HSE06 predicts that K3UPu2S6 in C2/m has a calculated band gap of 0.7 eV.